Simulation summary

TASK on r2SCAN geometries gives hexagonal ZnO (P63mc) in which Nb substitutes for 2.08% of the Zn (dopant concentration 8.8×10²⁰ cm⁻³) (periodic array of neutral dopants, at the undoped r2SCAN lattice, site symmetry m, no spin-orbit coupling) (remark: not checked against measurements; another form is close in energy, and other methods may prefer it; dopant states pin the Fermi level, so the carrier count is an estimate) a mean energy of the second-lowest majority-spin Nb d level in the conduction band (above the valence band edge) of 3.28 eV, a bottom of the second-lowest majority-spin Nb d level in the conduction band (above the valence band edge) of 3.26 eV, a top of the second-lowest majority-spin Nb d level in the conduction band (above the valence band edge) of 3.29 eV, a filling of the second-lowest majority-spin Nb d level in the conduction band of 41 % and a share on Nb of the second-lowest majority-spin Nb d level in the conduction band of 77 %.